Calculated properties

Formula	Symmetry	Case	Functional	V/N [Å^3/atom]
Cs4Pb4I3Cl9	Pm	+1% biaxial strain in the (100) plane	DFT-PBEsol	36.1